Within GGA-PBE, C substituting for N (site 2 of 2) in delta-MoN [P63mc] (1 in 16) is found to have a N(E) within ~0.4 eV of E_F of 0.438 states/eV per atom.
Within GGA-PBE, tetragonal lanthanum dicarbide is found to have a N(E) within ~0.4 eV of E_F of 0.344 states/eV per atom.
Within GGA-PBE, BePbAsP [R3m, #160] is found to have a N(E) within ~0.4 eV of E_F of 0.136 states/eV per atom.
A neutral Y vacancy in MgY₂Ge₂ [P4/mbm, #127] (calculated in a cell of 30 atoms) was studied in GGA-PBEsol, where its N(E) within ~0.4 eV of E_F equals 0.425 states/eV per atom.
Within GGA-PBE, Sb at the Se position (site 2 of 3) in Hf₂TaSe₆ [P-3m1, #164] (1 out of 24) is found to have a N(E) within ~0.4 eV of E_F of 0.263 states/eV per atom.
Mn at the Ru position in orthorhombic ruthenium diboride (1 out of 8) was studied in r²SCAN, where its N(E) within ~0.4 eV of E_F equals 0.210 states/eV per atom.
Within r²SCAN, I at the Se position in a sheet of SnSeTe (doped with 25% iodine) is found to have a N(E) within ~0.4 eV of E_F of 0.275 states/eV per atom.
Within GGA-PBEsol, a neutral Ge antisite on the Si site (site 5 of 7) in Ge₂Si₇C [Cm, #8] (calculated in a cell of 30 atoms) is found to have a N(E) within ~0.4 eV of E_F of 0.075 states/eV per atom.